Relaxed structures from a DFT study of Ge on Si's site near the interface of Si4O5N2 on Si(001)

They can include metastable forms and reference structures, such as a clean host or a free molecule. Learned potentials proposed many of the starting structures, and made any amorphous part.

A periodic cell (GeH6N22O54Si153), relaxed in r2SCAN:
236
Lattice="11.5491 0 0 0 11.5491 0 -0.5436 -0.5228 28.8671" pbc="T T T"
O 0.298 10.733 0.119
O 10.9 7.248 0.159
O 3.314 10.91 0.235
Si 10.282 11.19 0.475
Si 9.304 3.708 0.576
Si 2.095 3.864 0.59
O 5.062 6.027 0.565
Si 4.55 7.561 0.631
Si 4.93 11.158 0.589
Si 5.084 3.287 0.764
Si 1.775 11.011 0.829
O 1.617 1.052 0.986
Si 9.449 7.362 0.995
Si 2.26 7.724 1.035
Si 9.549 1.658 1.804
O 5.56 8.05 1.816
Si 5.409 5.229 2
Si 1.756 5.706 2.039
Si 9.498 9.474 1.988
Si 5.373 1.442 2.06
Si 1.713 2.157 2.179
Si 9.351 5.428 2.208
Si 5.558 9.635 2.285
Si 1.799 9.471 2.485
Si 7.515 1.664 3.211
Si 11.285 1.902 3.433
Si 7.351 5.57 3.381
Si 11.356 5.588 3.432
Si 7.597 9.608 3.429
Si 3.621 5.599 3.501
Si 11.289 9.465 3.54
Si 3.597 1.762 3.559
Si 3.714 9.593 3.751
Si 7.45 3.615 4.697
Si 7.467 7.563 4.709
Si 7.536 -0.076 4.813
Si 11.335 -0.076 4.785
Si 11.319 7.51 4.833
Si 3.649 3.704 4.89
Si 11.335 3.739 4.878
Si 3.681 7.536 4.885
Si 3.6 -0.054 5.024
Si 9.37 7.529 6.149
Si 1.64 -0.11 6.25
Si 5.613 -0.103 6.212
Si 9.44 -0.086 6.184
Si 1.713 3.692 6.237
Si 5.604 3.67 6.192
Si 9.36 3.712 6.157
Si 1.711 7.54 6.191
Si 5.618 7.552 6.196
Si 9.384 5.63 7.55
Si 1.686 9.482 7.536
Si 5.586 9.494 7.543
Si 9.413 9.492 7.502
Si 1.701 1.786 7.609
Si 5.6 1.778 7.591
Si 9.427 1.806 7.568
Si 1.723 5.634 7.582
Si 5.62 5.619 7.55
Si 3.657 1.758 8.921
Si 7.512 1.773 8.942
Si 3.676 5.634 8.921
Si 11.33 5.634 8.926
Si 3.626 9.499 8.872
Si 7.51 9.507 8.904
Si 11.331 9.493 8.898
Si 11.342 1.787 8.955
Si 7.503 5.636 8.955
Si -0.192 -0.154 10.31
Si 3.644 -0.163 10.284
Si 7.507 -0.148 10.32
Si -0.189 3.7 10.296
Si 3.669 3.679 10.265
Si 7.506 3.689 10.281
Si -0.192 7.594 10.27
Si 3.644 7.601 10.257
Si 7.51 7.597 10.276
Si 1.758 3.662 11.639
Si 5.584 3.689 11.633
Si 9.424 3.65 11.62
Si 9.446 7.616 11.628
Si 5.568 7.669 11.613
Si 1.75 -0.165 11.687
Si 5.552 -0.153 11.665
Si 9.442 -0.147 11.683
Si 1.731 7.568 11.658
Si 9.471 5.622 12.842
Si 5.53 5.701 12.847
Si 5.558 1.763 13.022
Si 1.749 5.593 12.964
Si 1.742 1.759 13.063
Si 9.438 1.766 13.059
Si 1.793 9.472 13.088
Si 5.609 9.532 13.117
Si 9.442 9.503 13.079
Si 7.508 5.779 14.045
Si -0.22 5.446 14.248
Si 3.692 5.675 14.312
Si -0.187 1.713 14.444
Si 7.478 1.727 14.388
Si 3.673 1.816 14.442
Si -0.161 9.434 14.414
Si 3.709 9.466 14.534
Si 7.553 9.632 14.523
Si 7.33 3.862 15.291
Si -0.123 7.369 15.528
Si 7.529 7.552 15.593
Si -0.181 -0.219 15.833
Si 3.747 -0.094 15.826
Si -0.258 3.619 15.834
Si 3.621 3.81 15.755
Si 3.74 7.474 15.874
Si 7.636 -0.007 16.071
Si 9.076 3.859 16.745
Si 5.635 4.442 16.817
Si 9.49 7.083 16.773
Si 1.692 6.873 16.922
Si 1.762 0.188 17.034
H 1.743 1.686 17.041
Si 5.786 6.798 16.956
Si 1.711 4.366 17.071
Si 5.599 -0.037 17.32
N 9.294 5.427 17.407
Si 9.696 -0.016 17.521
O 8.323 2.758 17.78
O 1.389 7.841 18.222
O 5.384 10.11 18.211
N 5.681 1.342 18.446
O 6.065 3.95 18.362
N 9.779 7.628 18.411
O 6.294 6.981 18.512
O 9.494 10.234 18.475
O 10.239 1.127 18.605
Si 6.932 2.597 18.627
O 1.993 3.697 18.554
Si 9.712 6 18.944
Si 1.869 -0.055 19.366
O 11.146 5.434 19.45
Si 9.404 8.927 19.424
N 3.587 -0.105 19.624
O 3.443 8.66 19.561
Si 4.452 9.936 19.557
Si 1.833 8.366 19.677
Si 4.571 1.318 19.807
Si 7.151 7.057 19.891
N 1.068 1.476 19.977
Si 1.943 3.031 20.039
N 7.817 8.661 20.022
N 1.207 9.98 20.029
Si 10.892 1.31 20.105
O 7.454 2.316 20.126
N 8.494 5.908 20.119
N 3.508 2.522 20.579
O 1.377 7.094 20.668
O 7.592 -0.299 20.829
Si 0.46 5.697 20.809
O 10.402 8.994 20.754
O 5.437 9.71 20.818
O 10.636 -0.04 20.947
H 6.156 6.828 20.937
O 10.218 2.469 21.027
O 1.341 4.291 20.973
Si 7.042 9.747 21.079
Si -0.068 10.156 21.171
Si 7.096 1.193 21.265
N 5.408 1.174 21.359
Si 9.028 5.632 21.726
N 10.759 5.873 22.013
H 2.948 0.51 22.091
Si 3.911 1.613 22.082
O 8.649 4.149 22.248
Si 9.301 2.677 22.38
O 8.041 1.646 22.501
O 8.119 6.693 22.545
O 7.341 9.272 22.611
O 0.616 10.289 22.64
O 5.668 7.416 23.345
Si 7.255 7.812 23.312
O 3.963 2.048 23.654
O 10.163 2.543 23.74
H 1.22 4.723 23.733
Si 10.964 6.188 23.698
O 10.791 7.771 24.046
Si 1.023 10.861 24.126
H 7.079 4.392 24.306
N 0.872 5.503 24.276
O 3.246 8.086 24.289
O 2.518 -0.073 24.358
O 9.665 5.545 24.449
O 0.018 0.505 24.492
Si 4.724 7.507 24.655
Si 3.593 1.021 24.904
N 7.86 7.744 24.913
Si 10.6 1.672 25.048
N 7.118 4.954 25.145
N 0.886 9.476 25.118
O 4.607 6.024 25.346
Si 8.4 6.077 25.309
Si 10.909 8.755 25.34
O 4.924 0.246 25.401
Si 2.217 8.499 25.498
O 9.804 9.925 25.455
O 9.302 0.95 25.717
N 5.402 8.608 25.792
Si 1.349 5.572 25.932
Si 7.082 8.832 26.018
N 7.288 10.56 25.997
O 3.053 1.926 26.133
O -0.161 2.574 26.127
Si 5.741 5.147 26.139
O 1.852 7.085 26.198
O 2.458 4.447 26.315
Si 8.913 11.026 26.261
Si 5.94 -0.092 26.638
O 2.992 9.394 26.582
O 10.876 7.889 26.699
N 5.101 3.675 26.763
N 8.871 6.127 26.939
Si 3.407 3.3 26.952
N 0.051 5.29 27.011
Si 4.466 9.09 27.131
O 6.466 1.294 27.294
O 6.29 6.019 27.406
Si 10.462 6.487 27.416
O 7.464 8.369 27.538
Ge -0.042 3.541 27.626
Si 6.055 2.747 27.919
Si 7.626 6.779 27.931
N 5.115 10.516 27.858
O 9.139 10.973 27.869
O 4.375 7.878 28.183
O 9.943 3.36 28.375
O 7.418 3.395 28.513
H 1.158 7.466 28.564
N 3.078 3.054 28.654

A periodic cell (GeH6N22O54Si153), relaxed in r2SCAN:
236
Lattice="11.5491 0 0 0 11.5491 0 -0.5436 -0.5228 28.8671" pbc="T T T"
O 10.925 7.286 0.146
O 0.383 11.255 0.339
Si 2.096 3.833 0.369
O 3.258 11.275 0.371
Si 10.291 11.368 0.541
Si 9.344 3.769 0.555
O 5.18 6.042 0.559
Si 4.579 7.543 0.629
Si 4.911 11.255 0.636
Si 5.105 3.321 0.739
O 1.552 2.48 1.05
Si 9.478 7.417 0.989
Si 2.281 7.54 1.002
Si 1.812 11.164 1.19
Si 9.511 1.733 1.845
O 5.548 8.077 1.822
Si 5.461 5.23 2
Si 1.789 5.524 2.037
Si 9.535 9.532 1.979
Si 5.397 1.501 2.089
Si 9.38 5.471 2.191
Si 5.524 9.661 2.292
Si 1.676 1.544 2.409
Si 1.802 9.278 2.429
Si 7.51 1.7 3.25
Si 11.38 5.516 3.423
Si 7.388 5.568 3.389
Si 7.598 9.621 3.403
Si 11.22 1.759 3.536
Si 3.656 5.554 3.493
Si 11.308 9.393 3.542
Si 3.642 1.732 3.632
Si 3.684 9.54 3.75
Si 7.468 3.626 4.728
Si 7.477 7.569 4.699
Si 7.533 -0.088 4.818
Si 11.33 7.441 4.832
Si 3.672 3.687 4.917
Si 11.344 3.672 4.879
Si 3.687 7.492 4.886
Si 11.299 11.358 4.86
Si 3.607 11.436 5.046
Si 9.376 7.492 6.147
Si 1.72 3.668 6.243
Si 5.619 3.657 6.215
Si 9.38 3.683 6.174
Si 1.718 7.505 6.194
Si 5.628 7.523 6.193
Si 5.619 11.4 6.227
Si 9.408 11.396 6.23
Si 1.643 11.407 6.27
Si 1.691 9.446 7.545
Si 9.4 9.435 7.532
Si 5.604 1.748 7.592
Si 1.705 1.762 7.616
Si 9.429 1.77 7.577
Si 1.724 5.608 7.591
Si 5.629 5.602 7.565
Si 9.387 5.603 7.559
Si 5.593 9.454 7.556
Si 3.662 1.737 8.924
Si 7.513 1.743 8.947
Si 3.679 5.615 8.926
Si 11.332 5.616 8.934
Si 3.63 9.472 8.88
Si 7.504 9.462 8.929
Si 11.332 9.467 8.905
Si 11.345 1.764 8.96
Si 7.508 5.612 8.968
Si -0.19 -0.176 10.312
Si 3.646 -0.184 10.285
Si 7.507 -0.176 10.324
Si -0.19 3.681 10.298
Si 3.67 3.66 10.266
Si 7.504 3.662 10.285
Si -0.192 7.574 10.279
Si 3.644 7.58 10.266
Si 7.507 7.563 10.3
Si 1.758 3.648 11.638
Si 9.423 3.633 11.621
Si 5.583 3.671 11.635
Si 5.563 7.649 11.625
Si 9.448 7.599 11.637
Si 1.75 -0.181 11.688
Si 5.551 -0.171 11.667
Si 9.442 -0.164 11.684
Si 1.731 7.552 11.663
Si 9.47 5.605 12.843
Si 5.525 5.682 12.852
Si 5.556 1.748 13.021
Si 1.747 5.577 12.964
Si 1.739 1.747 13.061
Si 9.435 1.752 13.058
Si 1.792 9.459 13.088
Si 5.606 9.518 13.119
Si 9.441 9.49 13.082
Si 7.506 5.771 14.042
Si -0.222 5.435 14.246
Si 3.687 5.663 14.312
Si -0.19 1.707 14.441
Si 7.475 1.721 14.385
Si 3.669 1.808 14.439
Si -0.162 9.426 14.412
Si 3.705 9.459 14.533
Si 7.551 9.626 14.521
Si 7.326 3.857 15.286
Si -0.128 7.361 15.523
Si 7.525 7.547 15.589
Si -0.184 -0.224 15.825
Si 3.742 -0.1 15.822
Si -0.263 3.614 15.832
Si 3.613 3.802 15.753
Si 3.734 7.468 15.868
Si 7.632 -0.011 16.065
Si 9.071 3.861 16.741
Si 5.626 4.446 16.806
Si 9.485 7.082 16.768
Si 1.687 6.875 16.917
Si 1.756 0.194 17.025
H 1.739 1.692 17.024
Si 5.779 6.801 16.951
Si 1.703 4.37 17.064
Si 5.594 -0.034 17.311
N 9.283 5.429 17.407
Si 9.692 -0.015 17.506
O 8.315 2.758 17.77
O 1.388 7.851 18.211
O 5.379 10.118 18.21
N 5.671 1.353 18.427
O 6.057 3.961 18.352
N 9.774 7.635 18.404
O 6.28 6.988 18.508
O 9.494 10.24 18.465
O 10.237 1.133 18.583
Si 6.92 2.608 18.61
O 1.98 3.712 18.55
Si 9.699 6.009 18.942
Si 1.858 -0.041 19.355
O 11.133 5.442 19.447
Si 9.399 8.936 19.415
N 3.576 -0.093 19.612
O 3.436 8.673 19.56
Si 4.444 9.95 19.554
Si 1.825 8.38 19.667
Si 4.559 1.331 19.786
Si 7.138 7.077 19.885
N 1.057 1.492 19.968
Si 1.931 3.046 20.033
N 7.809 8.679 20.007
N 1.196 9.993 20.015
Si 10.88 1.324 20.085
O 7.436 2.341 20.112
N 8.481 5.933 20.119
N 3.5 2.538 20.561
O 1.37 7.108 20.657
O 10.393 9.01 20.747
O 7.587 -0.274 20.794
Si 0.45 5.715 20.801
O 5.433 9.728 20.814
O 10.626 -0.021 20.937
H 6.146 6.854 20.937
O 10.19 2.491 20.986
O 1.329 4.307 20.97
Si 7.04 9.773 21.06
Si 7.08 1.21 21.24
Si -0.076 10.174 21.16
N 5.396 1.178 21.334
Si 9.017 5.67 21.726
N 10.751 5.916 22.004
H 2.931 0.538 22.08
Si 3.908 1.629 22.061
O 8.635 4.183 22.233
Si 9.273 2.704 22.338
O 8.016 1.671 22.478
O 8.112 6.734 22.551
O 7.361 9.32 22.596
O 0.62 10.311 22.624
Si 7.261 7.87 23.314
O 5.669 7.502 23.354
O 3.993 2.065 23.629
O 10.138 2.56 23.689
H 1.263 4.81 23.676
Si 10.972 6.242 23.683
O 10.797 7.82 24.059
Si 1.025 10.904 24.102
N 0.9 5.574 24.232
O 2.521 -0.032 24.342
H 7.117 4.434 24.295
O 3.262 8.182 24.31
O 9.678 5.595 24.436
O 0.011 0.544 24.451
Si 4.733 7.584 24.67
Si 3.605 1.055 24.884
N 7.862 7.805 24.917
Si 10.583 1.705 24.996
N 7.138 5.016 25.121
N 0.89 9.54 25.117
O 4.623 6.09 25.338
Si 8.416 6.138 25.296
Si 10.915 8.819 25.342
O 4.919 0.275 25.42
O 9.8 9.98 25.442
Si 2.225 8.58 25.516
O 9.308 0.993 25.717
N 5.405 8.669 25.826
Si 1.373 5.643 25.885
O -0.176 2.656 26.021
Si 7.089 8.883 26.039
N 7.296 10.609 26.042
O 3.058 1.997 26.08
Si 5.766 5.206 26.115
O 1.862 7.151 26.182
Si 8.929 -0.477 26.283
O 2.487 4.522 26.272
O 2.982 9.453 26.634
Si 5.933 -0.051 26.664
N 5.138 3.725 26.726
O 10.885 7.987 26.723
Si 3.444 3.365 26.888
N 0.046 5.372 26.93
N 8.889 6.187 26.925
Si 4.463 9.141 27.169
O 6.475 1.338 27.295
O 6.31 6.074 27.385
Si 10.478 6.561 27.396
Ge -0.039 3.621 27.503
O 7.478 8.414 27.555
Si 6.085 2.803 27.902
Si 7.645 6.822 27.929
N 5.092 10.574 27.899
O 9.219 10.998 27.881
O 4.355 7.918 28.206
O 10.006 3.366 28.371
O 7.461 3.44 28.477
H 1.2 7.297 28.529
N 3.128 3.112 28.584

A periodic cell (GeH6N22O54Si153), relaxed in r2SCAN:
236
Lattice="11.5491 0 0 0 11.5491 0 -0.5436 -0.5228 28.8671" pbc="T T T"
O 10.931 7.242 0.093
Si 2.134 3.677 0.271
O 0.398 11.25 0.345
O 3.264 11.265 0.38
Si 9.358 3.763 0.504
Si 10.308 11.349 0.543
O 5.227 6.028 0.558
Si 4.585 7.512 0.623
Si 4.916 11.245 0.644
Si 5.182 3.314 0.758
Si 9.498 7.386 0.959
Si 2.282 7.491 0.971
O 1.653 2.435 1.149
Si 1.822 11.134 1.203
Si 9.535 1.725 1.824
O 5.541 8.064 1.819
Si 1.768 5.438 1.906
Si 5.491 5.225 2.009
Si 9.551 9.501 1.963
Si 5.427 1.484 2.097
Si 9.389 5.446 2.168
Si 5.528 9.645 2.291
Si 1.812 9.228 2.408
Si 1.715 1.481 2.477
Si 7.538 1.681 3.247
Si 3.623 5.504 3.428
Si 11.405 5.478 3.373
Si 7.409 5.559 3.388
Si 7.612 9.598 3.391
Si 11.232 1.731 3.539
Si 11.322 9.363 3.53
Si 3.686 1.685 3.666
Si 3.686 9.506 3.745
Si 7.486 3.612 4.722
Si 7.494 7.554 4.697
Si 11.343 7.401 4.806
Si 7.557 11.438 4.811
Si 3.68 3.67 4.901
Si 11.356 3.656 4.863
Si 3.683 7.441 4.85
Si 11.307 11.327 4.856
Si 3.631 11.389 5.063
Si 9.395 7.472 6.138
Si 5.629 3.646 6.203
Si 1.73 3.652 6.232
Si 9.395 3.67 6.167
Si 1.726 7.482 6.176
Si 5.627 7.494 6.17
Si 5.645 11.371 6.23
Si 9.423 11.372 6.233
Si 1.653 11.387 6.266
Si 1.699 9.424 7.536
Si 5.604 9.424 7.549
Si 9.414 9.412 7.531
Si 1.713 1.749 7.608
Si 5.613 1.734 7.58
Si 9.44 1.756 7.57
Si 1.733 5.591 7.582
Si 5.64 5.587 7.559
Si 9.397 5.588 7.556
Si 3.671 1.728 8.916
Si 7.521 1.735 8.941
Si 3.687 5.605 8.92
Si 11.342 5.606 8.93
Si 7.514 9.44 8.925
Si 3.638 9.46 8.871
Si 11.345 9.454 8.903
Si 11.354 1.755 8.956
Si 7.517 5.601 8.966
Si -0.182 -0.185 10.308
Si 7.512 -0.186 10.315
Si -0.183 3.672 10.296
Si 3.677 3.652 10.262
Si 7.51 3.653 10.285
Si -0.183 7.563 10.278
Si 3.651 7.571 10.261
Si 7.515 7.55 10.303
Si 3.652 11.357 10.277
Si 1.764 3.646 11.637
Si 9.431 3.63 11.622
Si 5.587 3.669 11.637
Si 5.568 7.645 11.624
Si 9.457 7.594 11.638
Si 1.758 -0.182 11.684
Si 5.555 -0.172 11.662
Si 9.448 -0.168 11.679
Si 1.739 7.549 11.662
Si 9.477 5.603 12.847
Si 5.527 5.683 12.857
Si 5.556 1.746 13.025
Si 1.752 5.578 12.965
Si 1.743 1.747 13.061
Si 9.44 1.749 13.058
Si 1.798 9.46 13.085
Si 5.608 9.519 13.117
Si 9.445 9.49 13.079
Si 7.51 5.776 14.042
Si -0.215 5.444 14.253
Si 3.687 5.671 14.318
Si -0.184 1.714 14.445
Si 7.478 1.725 14.386
Si 3.667 1.812 14.447
Si -0.157 9.433 14.409
Si 3.708 9.465 14.535
Si 7.554 9.632 14.517
Si 7.326 3.863 15.287
Si -0.123 7.374 15.53
Si 7.526 7.556 15.587
Si -0.18 -0.22 15.826
Si 3.735 -0.096 15.832
Si -0.26 3.625 15.838
Si 3.61 3.812 15.76
Si 3.729 7.48 15.877
Si 7.633 -0.005 16.066
Si 9.073 3.88 16.74
Si 5.626 4.455 16.806
Si 9.487 7.106 16.771
Si 5.778 6.811 16.947
Si 1.681 6.906 16.944
Si 1.75 0.179 17.05
H 1.737 1.678 17.063
Si 1.702 4.389 17.073
Si 5.593 -0.026 17.313
N 9.281 5.45 17.406
Si 9.694 -0.001 17.501
O 8.316 2.78 17.773
O 1.373 7.894 18.236
O 5.374 10.131 18.219
N 5.672 1.366 18.427
O 6.054 3.975 18.356
N 9.779 7.656 18.414
O 6.278 7.004 18.504
O 9.508 10.264 18.48
O 10.242 1.169 18.56
Si 6.921 2.622 18.608
O 1.979 3.722 18.556
Si 9.697 6.026 18.939
Si 1.851 -0.031 19.391
O 11.133 5.453 19.438
Si 9.403 8.959 19.428
N 3.572 -0.075 19.62
O 3.421 8.698 19.58
Si 4.439 9.967 19.562
Si 1.811 8.407 19.702
Si 4.559 1.348 19.783
Si 7.136 7.093 19.879
N 1.053 1.51 19.981
Si 1.934 3.061 20.039
N 7.808 8.694 20.007
Si 10.873 1.359 20.066
O 7.443 2.352 20.11
N 8.479 5.947 20.116
N 1.198 10.019 20.111
N 3.502 2.552 20.566
O 1.365 7.119 20.674
O 7.587 -0.264 20.793
Si 0.443 5.725 20.793
O 10.379 9.049 20.781
O 5.43 9.741 20.82
O 10.579 0.016 20.9
H 6.146 6.868 20.932
O 10.197 2.528 20.983
O 1.334 4.328 20.972
Si 7.037 9.785 21.06
Si 7.081 1.22 21.234
Si -0.115 10.235 21.212
N 5.4 1.192 21.328
Si 9.013 5.689 21.721
N 10.746 5.928 21.993
H 2.936 0.546 22.084
Si 3.913 1.637 22.061
O 8.63 4.202 22.235
Si 9.267 2.724 22.323
O 8.023 1.682 22.472
O 8.1 6.742 22.549
O 7.362 9.334 22.595
O 0.473 10.501 22.718
O 5.652 7.528 23.341
Si 7.247 7.882 23.306
H 1.541 5.174 23.524
O 4.015 2.071 23.624
O 10.128 2.564 23.695
Si 10.98 6.235 23.674
O 10.807 7.824 24.032
H 7.074 4.466 24.227
N 0.89 5.514 24.219
Si 0.984 10.997 24.205
O 2.508 0.001 24.349
O 3.232 8.16 24.32
O 9.68 5.595 24.423
O 0.083 0.707 24.74
Si 4.717 7.581 24.663
Si 3.612 1.075 24.887
N 7.851 7.802 24.907
Si 10.478 1.792 25.07
N 7.129 4.999 25.083
N 0.87 9.565 25.134
O 4.631 6.077 25.3
Si 8.396 6.131 25.267
Si 10.898 8.818 25.324
O 4.909 0.265 25.418
O 9.799 10.004 25.408
Si 2.195 8.575 25.526
O 9.233 1.006 25.746
N 5.386 8.659 25.825
Si 1.379 5.613 25.873
Si 7.069 8.862 26.041
N 7.282 10.586 26.045
O 3.058 2.025 26.057
Si 5.756 5.181 26.092
O 1.799 7.147 26.182
O 2.571 4.595 26.272
Si 8.907 11.048 26.291
O 2.965 9.435 26.642
Si 5.919 -0.067 26.665
N 5.143 3.706 26.714
O 10.835 7.965 26.692
N -0.039 5.29 26.784
Si 3.433 3.368 26.914
Ge 11.028 3.475 26.887
N 8.864 6.144 26.896
Si 4.449 9.126 27.175
O 6.479 1.316 27.285
Si 10.459 6.515 27.343
O 6.299 6.062 27.354
O 7.476 8.387 27.547
O 0.943 2.903 27.668
Si 6.104 2.794 27.878
Si 7.636 6.79 27.915
N 5.084 10.557 27.898
O 9.24 10.97 27.873
O 4.353 7.897 28.203
O 7.509 3.43 28.382
O 10.061 3.41 28.368
H 1.21 7.283 28.499
N 3.225 3.086 28.621

A periodic cell (GeH6N22O54Si153, charge +1, net moment 1 μB), relaxed in r2SCAN:
236
Lattice="11.5491 0 0 0 11.5491 0 -0.5436 -0.5228 28.8671" pbc="T T T"
O 10.925 7.289 0.147
Si 2.097 3.834 0.36
O 0.383 11.259 0.36
O 3.26 11.277 0.388
Si 10.29 11.375 0.539
Si 9.344 3.775 0.55
O 5.178 6.047 0.563
Si 4.584 7.55 0.627
Si 4.916 11.262 0.632
Si 5.106 3.326 0.731
Si 9.477 7.419 0.982
Si 2.284 7.552 0.998
O 1.558 2.483 1.055
Si 1.815 11.168 1.199
O 5.554 8.085 1.823
Si 9.508 1.74 1.853
Si 5.461 5.233 1.999
Si 1.79 5.53 2.031
Si 9.53 9.532 1.985
Si 5.402 1.51 2.091
Si 9.381 5.476 2.195
Si 5.526 9.665 2.299
Si 1.677 1.558 2.418
Si 1.803 9.276 2.442
Si 7.511 1.705 3.255
Si 11.383 5.518 3.418
Si 7.388 5.573 3.389
Si 7.599 9.627 3.411
Si 11.22 1.761 3.538
Si 3.654 5.555 3.49
Si 11.304 9.401 3.543
Si 3.65 1.73 3.633
Si 3.683 9.542 3.757
Si 7.47 3.633 4.732
Si 7.479 7.573 4.703
Si 7.536 -0.082 4.825
Si 11.334 7.441 4.833
Si 3.671 3.69 4.917
Si 11.346 3.678 4.882
Si 3.691 7.488 4.89
Si 11.301 11.36 4.869
Si 3.613 11.437 5.054
Si 9.378 7.501 6.146
Si 1.723 3.671 6.244
Si 5.62 3.66 6.215
Si 9.382 3.687 6.174
Si 1.721 7.512 6.193
Si 5.63 7.528 6.195
Si 5.624 11.406 6.234
Si 9.409 11.403 6.236
Si 1.645 11.412 6.275
Si 1.697 9.449 7.549
Si 9.404 9.44 7.535
Si 1.708 1.767 7.62
Si 5.605 1.755 7.596
Si 9.432 1.777 7.581
Si 1.727 5.611 7.59
Si 5.629 5.606 7.565
Si 9.393 5.608 7.557
Si 5.598 9.459 7.56
Si 3.664 1.743 8.927
Si 7.516 1.749 8.948
Si 3.681 5.621 8.925
Si 11.335 5.623 8.932
Si 3.635 9.478 8.882
Si 7.507 9.468 8.93
Si 11.335 9.473 8.906
Si 11.347 1.77 8.961
Si 7.511 5.618 8.964
Si -0.184 -0.171 10.311
Si 3.65 -0.178 10.287
Si 7.511 -0.17 10.323
Si -0.185 3.688 10.296
Si 3.671 3.667 10.265
Si 7.508 3.67 10.281
Si -0.186 7.578 10.277
Si 3.648 7.584 10.265
Si 7.512 7.566 10.297
Si 9.427 3.64 11.617
Si 1.76 3.656 11.639
Si 5.587 3.679 11.632
Si 9.452 7.606 11.634
Si 5.568 7.654 11.624
Si 1.753 -0.174 11.688
Si 5.556 -0.164 11.667
Si 9.447 -0.158 11.681
Si 1.735 7.56 11.662
Si 9.476 5.611 12.838
Si 5.527 5.687 12.849
Si 5.56 1.757 13.018
Si 1.752 5.586 12.96
Si 1.744 1.753 13.058
Si 9.441 1.757 13.052
Si 1.798 9.465 13.086
Si 5.611 9.524 13.116
Si 9.446 9.496 13.077
Si 7.511 5.778 14.04
Si -0.218 5.442 14.246
Si 3.69 5.671 14.313
Si -0.186 1.713 14.44
Si 7.482 1.726 14.383
Si 3.673 1.815 14.438
Si -0.159 9.434 14.411
Si 3.711 9.466 14.532
Si 7.556 9.633 14.519
Si 7.328 3.862 15.28
Si -0.121 7.368 15.52
Si 7.529 7.554 15.583
Si 3.618 3.808 15.75
Si -0.177 -0.218 15.822
Si 3.746 -0.093 15.82
Si -0.255 3.621 15.827
Si 3.74 7.477 15.867
Si 7.638 -0.004 16.062
Si 9.074 3.867 16.74
Si 5.632 4.453 16.805
Si 9.49 7.087 16.768
Si 1.691 6.883 16.919
Si 1.761 0.2 17.026
H 1.741 1.698 17.015
Si 5.785 6.809 16.951
Si 1.709 4.376 17.066
Si 5.598 -0.028 17.313
N 9.288 5.433 17.403
Si 9.699 -0.009 17.509
O 8.318 2.762 17.762
O 1.39 7.86 18.208
O 5.383 10.122 18.204
O 6.065 3.967 18.346
N 5.675 1.359 18.423
N 9.777 7.64 18.399
O 1.986 3.713 18.546
O 6.288 6.994 18.503
O 9.498 10.243 18.458
O 10.242 1.14 18.581
Si 6.925 2.611 18.61
Si 9.702 6.014 18.942
Si 1.864 -0.036 19.359
O 11.138 5.448 19.442
Si 9.403 8.941 19.414
N 3.582 -0.088 19.606
O 3.441 8.678 19.552
Si 4.45 9.954 19.551
Si 1.831 8.386 19.667
Si 4.564 1.336 19.786
Si 7.142 7.083 19.886
N 1.062 1.496 19.965
Si 1.936 3.05 20.033
N 7.813 8.684 20.005
N 1.202 9.999 20.014
Si 10.885 1.33 20.087
O 7.444 2.345 20.108
N 8.485 5.938 20.116
N 3.506 2.543 20.559
O 1.375 7.113 20.652
O 10.399 9.013 20.743
O 7.592 -0.269 20.79
Si 0.454 5.721 20.799
O 5.438 9.732 20.81
O 10.63 -0.018 20.933
H 6.146 6.86 20.933
O 10.195 2.497 20.985
O 1.333 4.312 20.965
Si 7.045 9.779 21.059
Si 7.087 1.214 21.239
Si -0.072 10.178 21.159
N 5.402 1.184 21.331
Si 9.021 5.675 21.726
N 10.755 5.921 22.001
H 2.938 0.544 22.078
Si 3.914 1.635 22.06
O 8.638 4.188 22.23
Si 9.278 2.709 22.337
O 8.022 1.676 22.476
O 8.115 6.739 22.548
O 7.365 9.325 22.594
O 0.623 10.314 22.623
Si 7.264 7.875 23.311
O 5.672 7.508 23.353
O 3.999 2.068 23.629
O 10.142 2.567 23.689
H 1.279 4.826 23.672
Si 10.976 6.247 23.681
O 10.799 7.825 24.059
Si 1.028 10.908 24.101
N 0.904 5.581 24.233
O 2.524 -0.029 24.34
H 7.119 4.438 24.294
O 3.263 8.188 24.312
O 0.012 0.547 24.449
O 9.683 5.598 24.435
Si 4.734 7.59 24.667
Si 3.607 1.058 24.881
N 7.865 7.808 24.916
Si 10.586 1.709 24.993
N 7.141 5.02 25.12
N 0.892 9.546 25.119
O 4.625 6.096 25.338
Si 8.42 6.141 25.292
Si 10.917 8.823 25.341
O 4.92 0.279 25.423
O 9.801 9.983 25.445
Si 2.226 8.586 25.518
O 9.311 1 25.719
N 5.408 8.674 25.826
Si 1.377 5.651 25.885
O -0.173 2.657 26.023
Si 7.092 8.887 26.037
N 7.299 10.613 26.046
O 3.061 2 26.079
Si 5.768 5.211 26.111
O 1.866 7.157 26.189
Si 8.932 -0.47 26.28
O 2.488 4.527 26.276
O 2.982 9.459 26.638
Si 5.938 -0.046 26.661
N 5.14 3.73 26.725
O 10.886 7.992 26.725
Si 3.447 3.368 26.882
N 0.049 5.377 26.933
N 8.891 6.188 26.924
Si 4.465 9.146 27.165
O 6.48 1.341 27.299
O 6.309 6.076 27.387
Si 10.478 6.566 27.393
Ge -0.038 3.625 27.496
O 7.48 8.418 27.555
Si 6.088 2.808 27.894
Si 7.645 6.825 27.922
N 5.093 10.579 27.901
O 9.226 11.007 27.882
O 4.359 7.928 28.21
O 10.015 3.366 28.381
O 7.462 3.446 28.478
H 1.196 7.318 28.531
N 3.13 3.113 28.582
